First-principles data

Within vdW-DF2, Al3GaO4 (space group P1) is found to have a GaO–AlO mixing energy (Imm2 endmembers as reference) of -37.66 meV per atom.